Ag2Cu2Pd3 (C2/m, no. 12) by DFT (r2SCAN) → stiffness coefficient c11 232 GPa, stiffness coefficient c12 117 GPa, stiffness coefficient c13 107 GPa, stiffness coefficient c22 191 GPa, stiffness coefficient c23 141 GPa, stiffness coefficient c33 197 GPa
ScMnRh2 (P4/mmm) by DFT (r2SCAN) → net spin moment 1.15 Bohr magnetons per atom
Co2BaGeAs (I4mm, no. 107) by DFT (r2SCAN) → volume 19.9 Å^3/atom
Ga2TiHf (P4/mmm, no. 123) by DFT (r2SCAN) → Ti spin moment magnitude (with SOC) 0.49 μ_B
InCa2 (Pnma, no. 62) by DFT (r2SCAN) → imaginary part of the interband dielectric function at 0.5 eV 43, imaginary part of the interband dielectric function at 0.75 eV 34, imaginary part of the interband dielectric function at 1 eV 27, imaginary part of the interband dielectric function at 1.25 eV 24, imaginary part of the interband dielectric function at 1.5 eV 25, imaginary part of the interband dielectric function at 2 eV 14
AlCdSbSe (R3m, no. 160) by r2SCAN+rVV10 → E_f -0.51 eV/atom
Pt4La3Ca3 (Amm2, no. 38) by DFT (r2SCAN) → NN Ca–Pt separation 3.04 Å, NN La–Pt separation 3.05 Å
OsNaRbF6 (P312, no. 149) by DFT (r2SCAN) → magnetic moment at the Os site 1.01 μ_B
AgSbSe2 (C2/c, no. 15) by DFT (r2SCAN) → stiffness coefficient c46 1.1 GPa
CoO2 (C2/m, no. 12) by r2SCAN+U+rVV10 → stiffness coefficient c11 360 GPa, stiffness coefficient c12 114 GPa, stiffness coefficient c13 22.9 GPa, stiffness coefficient c22 291 GPa, stiffness coefficient c23 21.7 GPa, stiffness coefficient c33 51.8 GPa
C13H9BrF5N (Pc, no. 7) by r2SCAN+rVV10 → energy separation between the two highest valence bands 0.00 eV
Be4FrAs3 (P4/mmm, no. 123) by DFT (r2SCAN) → mean Bader charge on francium atoms 0.76 e, mean Bader charge on beryllium atoms 1.58 e, mean Bader charge on arsenic atoms -2.37 e
Rh2GeAs (Pmn2_1, no. 31) by DFT (r2SCAN) → Vzz(Ge) 8.94 ×10²¹ V/m², EFG asymmetry (Ge) 0.89, absolute value of the nuclear quadrupole coupling constant of germanium 42.4 MHz, highest Ge NQR frequency 6.58 MHz, Vzz(As) -8.65 ×10²¹ V/m², EFG asymmetry (As) 0.73
Sc6Bi3As2Te (C2/m) by DFT (r2SCAN) → volume 24.5 Å^3/atom
LiNbOsAl (F-43m) by DFT (r2SCAN) → electronic density of states N(EF) with SO coupling 0.68 per eV per atom, cohesion energy calculated with SO coupling 5.24 eV/atom
Mo3W4V (Immm, no. 71) by DFT (r2SCAN) → stiffness coefficient c44 118 GPa, stiffness coefficient c55 119 GPa, stiffness coefficient c66 168 GPa
Hf4C2BiS (P-6m2) by DFT (r2SCAN) → optical absorption per unit volume of a small spherical particle in water between 400 and 700 nm 19 μm²/μm³, optical absorption per unit volume of a small spherical particle in water between 700 and 1350 nm 5.0 μm²/μm³
CdHg3Te4 (P-43m, no. 215) by r2SCAN+rVV10 → Hg 5d orbital occupancy per atom 10, mercury 5d band centre (filled states only, Fermi level at zero) -6.95 eV, Cd 4d orbital occupancy per atom 10, cadmium 4d band centre (filled states only, Fermi level at zero) -8.63 eV, Te 5s orbital occupancy per atom 1.9, tellurium 5s band centre (filled states only, Fermi level at zero) -11.23 eV
AlLaBaTe4 (P2_1/m, no. 11) by r2SCAN+rVV10 → Vzz(Ba) -4.73 ×10²¹ V/m², EFG asymmetry (Ba) 0.12, absolute value of the nuclear quadrupole coupling constant of barium 27.0 MHz, highest Ba NQR frequency 13.5 MHz, Vzz(La) 8.57 ×10²¹ V/m², EFG asymmetry (La) 0.91
Y4P3 (R-3m, no. 166) by r2SCAN+rVV10 → bulk resistivity times mean free path along the axis where the product is largest 191 ×10⁻¹⁶ Ω m²
C18H30O24Zn3 (C2, no. 5) by r2SCAN+rVV10 → energy separation between the two highest valence bands 0.00 eV
Rb2MgCdF6 (Fm-3m) by DFT (r2SCAN) → E_hull 0.0 meV atom⁻¹, atomization energy per atom 4.09 eV/atom, ρ_calc 4.65 g/cm³
ReCs3F8 (P6_3mc, no. 186) by r2SCAN shifted to the HSE06 gap → direct optical absorption onset E_onset at 1 μm⁻¹ 5.20 eV, calculated energy difference ΔE (absorption onset minus band gap) 1.50 eV, direct optical absorption onset E_onset at 10 μm⁻¹ 7.36 eV, α_dir(589 nm) 0.00 per μm, photovoltaic efficiency limit of a 0.5 μm film from direct optical transitions 0.0 %
Sn4SbTe5 (I4/m, no. 87), 119Sn Mössbauer effect by r2SCAN+rVV10 → tin isomer shift referenced to SnO2 or CaSnO3 3.41 mm/s, Mössbauer quadrupole splitting of tin 0.18 mm/s, Vzz(Sn) -2.05 ×10²¹ V/m², EFG asymmetry (Sn) 0.72